Computed values

When an In atom (in C2H6In; bonded to 2 C, and to 2 O of the surface) of the adsorbed product of the step InMe3 → InMe2* + Me* on bare rutile TiO2(110) (coverage 0.87 per nm²) is calculated with r²SCAN ΔSCF on r²SCAN+rVV10 geometries (remark: its lab check passed, but had no case like this; its calibration, in a metal, may not carry over; the product may have lower forms), the In 3d5/2 binding energy (referenced to the vacuum level of the adsorbate-free surface, calibrated to one measured line) is 450.59 eV.

When polar orthorhombic (Pca21) HfO2 with Si on 6.25% of the cation sites and Ti on 6.25% of the cation sites (stress-free, one quasi-random Hf28Si2Ti2O64 cell, single domain, axis 1 the long one and 3 along the polarization as counted from fluorite) is calculated with r²SCAN+rVV10 (remark: not checked against measurements; the polar phase is strongly distorted; uncertain, as one strain is very soft), the piezoelectric coefficient d33 is -8.4 pm/V, the piezoelectric coefficient d31 is -15.7 pm/V, the piezoelectric coefficient d32 is 4.6 pm/V, the piezoelectric coefficient d15 is -13.0 pm/V and the piezoelectric coefficient d24 is 9.3 pm/V.

When the band of the skeletal bend at N bonded to two C and two Ir (mixed with the skeletal bend at Ir bonded to 9 Ir and N; the 3rd highest in wavenumber of 3 such; one mode per cell) at the reacting site after the step Hf(NMe2)4 → Hf(NMe2)3* + NMe2* on bare (111)-oriented Ir (computational cell 1.0 nm² in area) is calculated with PBEsol (remark: such values missed their lab check in r2SCAN+rVV10; the product may have lower forms), the ω_harm is 331 cm^-1.

We ran HISS on the Ge dangling bond backed by Si_2Ge, with added H, in the interface region of SiO2 on a strain-relaxed Si0.5Ge0.5(001) substrate (at a depth of 0.6 Å in the Si0.5Ge0.5 from interface 2) (remark: one site in one model; a lower structure may be missing; the same calculation in HSE06 missed its lab check) and found that its binding energy with respect to atomic H (positive = exothermic binding), q = 0 → 0 is 3.25 eV, its E_bind(H) (relative to the isolated atom, εF at the VBM of Si0.5Ge0.5, positive if exothermic) is 3.25 eV, its binding energy with respect to free atomic hydrogen for a mid-gap Fermi level in Si0.5Ge0.5 (positive means favourable) is 3.25 eV and its Eb vs. free H atom (EF = Ec of Si0.5Ge0.5, > 0 if bound) is 2.86 eV.